Calculated properties

formula; symmetry; method; remark; result
Cd3Ga2 intermetallic; P-3m1, no. 164; PET-OMat-S (machine-learned potential); -; "single-crystal elastic constant C11 34.25 GPa; single-crystal elastic constant C12 31.89 GPa; single-crystal elastic constant C13 29.78 GPa; single-crystal elastic constant C33 41.93 GPa; single-crystal elastic constant C44 -1.74 GPa"
PbSiC; P-3m1, no. 164; r2SCAN meta-GGA; doubtful: the cell is unstable against strain in DFT; "single-crystal elastic constant C11 98.94 GPa; single-crystal elastic constant C12 39.91 GPa; single-crystal elastic constant C13 22.08 GPa; single-crystal elastic constant C33 85.20 GPa; single-crystal elastic constant C44 -15.52 GPa"
VRh intermetallic; Pm-3m, no. 221; optPBE-vdW; doubtful: the cell is unstable against strain in DFT; "single-crystal elastic constant C11 146.3 GPa; single-crystal elastic constant C12 228.7 GPa; single-crystal elastic constant C44 84.89 GPa"
RbLi2CuS2 (rubidium lithium copper sulfide); I4/mmm, no. 139; MACE-MPA-0 (machine-learned potential); -; "single-crystal elastic constant C11 49.07 GPa; single-crystal elastic constant C12 12.28 GPa; single-crystal elastic constant C13 19.58 GPa; single-crystal elastic constant C33 47.10 GPa; single-crystal elastic constant C44 -2.24 GPa"
Mg2NBr; R3m, no. 160; PET-OMat-S (machine-learned potential); doubtful: the cell is unstable against strain in DFT; "single-crystal elastic constant C11 174.7 GPa; single-crystal elastic constant C12 44.73 GPa; single-crystal elastic constant C13 7.45 GPa; single-crystal elastic constant C33 140.5 GPa; single-crystal elastic constant C44 -58.46 GPa"
EuB2 (europium boride); I4/mmm, no. 139; PET-OMat-S (machine-learned potential); not the ground state; "single-crystal elastic constant C11 60.43 GPa; single-crystal elastic constant C12 65.30 GPa; single-crystal elastic constant C13 -12.16 GPa; single-crystal elastic constant C33 178.2 GPa; single-crystal elastic constant C44 -81.46 GPa"
LaTaNbAu2; I-4m2; DFT (PBEsol); doubtful: the cell is unstable against strain in DFT; "single-crystal elastic constant C11 119.2 GPa; single-crystal elastic constant C12 148.3 GPa; single-crystal elastic constant C13 112.2 GPa; single-crystal elastic constant C33 182.4 GPa; single-crystal elastic constant C44 43.13 GPa"
Sc2CuSn; F-43m; DFT (PBEsol); doubtful: the cell is unstable against strain in DFT; "single-crystal elastic constant C11 17.52 GPa; single-crystal elastic constant C12 103.1 GPa; single-crystal elastic constant C44 -214.5 GPa"
Ti2PdAu; Fm-3m; PET-OMat-S (machine-learned potential); doubtful: the cell is unstable against strain in DFT; "single-crystal elastic constant C11 123.9 GPa; single-crystal elastic constant C12 144.9 GPa; single-crystal elastic constant C44 44.71 GPa"
Ag2TlBiCl6; R3; MACE-MPA-0 (machine-learned potential); -; "single-crystal elastic constant C11 6.94 GPa; single-crystal elastic constant C12 -0.23 GPa; single-crystal elastic constant C13 2.06 GPa; single-crystal elastic constant C33 14.50 GPa; single-crystal elastic constant C44 -0.89 GPa"
TiV2Au; F-43m; SevenNet-0 (machine-learned potential); -; "single-crystal elastic constant C11 177.4 GPa; single-crystal elastic constant C12 144.5 GPa; single-crystal elastic constant C44 -10.76 GPa"
Zn2Sb (zinc antimonide); P6_3/mmc, no. 194; DFT-LDA; doubtful: the cell is unstable against strain in DFT; "single-crystal elastic constant C11 65.80 GPa; single-crystal elastic constant C12 114.2 GPa; single-crystal elastic constant C13 51.02 GPa; single-crystal elastic constant C33 97.07 GPa; single-crystal elastic constant C44 10.42 GPa"
ReInAl2 intermetallic; I4/mmm, no. 139; SevenNet-0 (machine-learned potential); -; "single-crystal elastic constant C11 151.2 GPa; single-crystal elastic constant C12 161.5 GPa; single-crystal elastic constant C13 110.6 GPa; single-crystal elastic constant C33 181.8 GPa; single-crystal elastic constant C44 11.18 GPa"
SnGeAs2; I-42d, no. 122; WC; doubtful: the cell is unstable against strain in DFT; "single-crystal elastic constant C11 103.1 GPa; single-crystal elastic constant C12 62.45 GPa; single-crystal elastic constant C13 35.01 GPa; single-crystal elastic constant C33 29.26 GPa; single-crystal elastic constant C44 11.56 GPa"
W2RuAl intermetallic; I4/mmm, no. 139; DFT (PBEsol); doubtful: the cell is unstable against strain in DFT; "single-crystal elastic constant C11 228.2 GPa; single-crystal elastic constant C12 396.9 GPa; single-crystal elastic constant C13 178.7 GPa; single-crystal elastic constant C33 387.0 GPa; single-crystal elastic constant C44 116.3 GPa"
Na2PtO2 (sodium platinum oxide); P-3m1, no. 164; r2SCAN meta-GGA; doubtful: the cell is unstable against strain in DFT; "single-crystal elastic constant C11 17.49 GPa; single-crystal elastic constant C12 120.8 GPa; single-crystal elastic constant C13 9.92 GPa; single-crystal elastic constant C33 36.48 GPa; single-crystal elastic constant C44 2.64 GPa"
Sr2In2PAs; P-6m2, no. 187; PET-OMat-S (machine-learned potential); doubtful: the cell is unstable against strain in DFT; "single-crystal elastic constant C11 25.08 GPa; single-crystal elastic constant C12 51.14 GPa; single-crystal elastic constant C13 20.26 GPa; single-crystal elastic constant C33 39.47 GPa; single-crystal elastic constant C44 11.34 GPa"
RbCuCl2; P4/nmm; PET-OMat-S (machine-learned potential); doubtful: the cell is unstable against strain in DFT; "single-crystal elastic constant C11 29.07 GPa; single-crystal elastic constant C12 36.12 GPa; single-crystal elastic constant C13 8.92 GPa; single-crystal elastic constant C33 37.24 GPa; single-crystal elastic constant C44 6.67 GPa"
Al2ScZn intermetallic; F-43m, no. 216; PET-OMat-S (machine-learned potential); doubtful: the cell is unstable against strain in DFT; "single-crystal elastic constant C11 51.58 GPa; single-crystal elastic constant C12 77.23 GPa; single-crystal elastic constant C44 33.29 GPa"
InSe (indium selenide); I4/mmm, no. 139; DFT (PBEsol); doubtful: the cell is unstable against strain in DFT; "single-crystal elastic constant C11 43.67 GPa; single-crystal elastic constant C12 74.03 GPa; single-crystal elastic constant C13 27.46 GPa; single-crystal elastic constant C33 52.37 GPa; single-crystal elastic constant C44 10.74 GPa"
ScTlGeF6; P312, no. 149; DFT (PBEsol); doubtful: the cell is unstable against strain in DFT; "single-crystal elastic constant C11 32.38 GPa; single-crystal elastic constant C12 76.61 GPa; single-crystal elastic constant C13 20.54 GPa; single-crystal elastic constant C33 26.13 GPa; single-crystal elastic constant C44 9.85 GPa"
AuPN2; I-42d, no. 122; DFT (PBEsol); doubtful: the cell is unstable against strain in DFT; "single-crystal elastic constant C11 291.6 GPa; single-crystal elastic constant C12 180.5 GPa; single-crystal elastic constant C13 176.6 GPa; single-crystal elastic constant C33 315.8 GPa; single-crystal elastic constant C44 75.94 GPa"
Mg3SnSe4 (magnesium tin selenide); I-42m, no. 121; PET-OMAD-S (machine-learned potential); -; "single-crystal elastic constant C11 50.44 GPa; single-crystal elastic constant C12 37.57 GPa; single-crystal elastic constant C13 35.19 GPa; single-crystal elastic constant C33 50.46 GPa; single-crystal elastic constant C44 -2.39 GPa"
PtNi2Si2 (platinum nickel silicide); P4/mbm, no. 127; MACE-MPA-0 (machine-learned potential); -; "single-crystal elastic constant C11 207.9 GPa; single-crystal elastic constant C12 211.8 GPa; single-crystal elastic constant C13 169.6 GPa; single-crystal elastic constant C33 242.4 GPa; single-crystal elastic constant C44 31.88 GPa"
KLi2P (potassium lithium phosphide); Fm-3m, no. 225; r2SCAN meta-GGA; -; "single-crystal elastic constant C11 82.36 GPa; single-crystal elastic constant C12 11.27 GPa; single-crystal elastic constant C44 -2.19 GPa"
YCu5As (yttrium copper arsenide); P4/mmm, no. 123; MACE-MPA-0 (machine-learned potential); -; "single-crystal elastic constant C11 91.66 GPa; single-crystal elastic constant C12 97.35 GPa; single-crystal elastic constant C13 73.93 GPa; single-crystal elastic constant C33 91.90 GPa; single-crystal elastic constant C44 -11.35 GPa"
Ba2Rh2Al intermetallic; R-3m, no. 166; SevenNet-0 (machine-learned potential); -; "single-crystal elastic constant C11 57.10 GPa; single-crystal elastic constant C12 22.05 GPa; single-crystal elastic constant C13 -0.02 GPa; single-crystal elastic constant C33 1.01 GPa; single-crystal elastic constant C44 0.01 GPa"
CaZn5As4 (calcium zinc arsenide); P-3m1, no. 164; PET-MAD-S 1.6 (machine-learned potential); -; "single-crystal elastic constant C11 61.56 GPa; single-crystal elastic constant C12 104.3 GPa; single-crystal elastic constant C13 33.52 GPa; single-crystal elastic constant C33 114.1 GPa; single-crystal elastic constant C44 -52.55 GPa"
Pb5HgS6; P-3m1; SevenNet-l3i5 (machine-learned potential); doubtful: the cell is unstable against strain in DFT; "single-crystal elastic constant C11 5.30 GPa; single-crystal elastic constant C12 118.6 GPa; single-crystal elastic constant C13 45.26 GPa; single-crystal elastic constant C33 79.93 GPa; single-crystal elastic constant C44 -65.98 GPa"
CaLaIr2; Fm-3m; DFT (PBEsol); doubtful: the cell is unstable against strain in DFT; "single-crystal elastic constant C11 92.73 GPa; single-crystal elastic constant C12 114.4 GPa; single-crystal elastic constant C44 42.04 GPa"
Rb2ScInBr6 (rubidium scandium indium bromide); R-3, no. 148; PET-OMAD-S (machine-learned potential); -; "single-crystal elastic constant C11 27.09 GPa; single-crystal elastic constant C12 17.27 GPa; single-crystal elastic constant C13 10.65 GPa; single-crystal elastic constant C33 14.41 GPa; single-crystal elastic constant C44 2.40 GPa; maximum zone-centre vibrational frequency of the computational cell 222.0 cm^-1"
Rh3As2 (rhodium arsenide); P-3m1, no. 164; DFT (PBEsol); doubtful: the cell is unstable against strain in DFT; "single-crystal elastic constant C11 193.2 GPa; single-crystal elastic constant C12 254.5 GPa; single-crystal elastic constant C13 151.4 GPa; single-crystal elastic constant C33 212.6 GPa; single-crystal elastic constant C44 -48.93 GPa"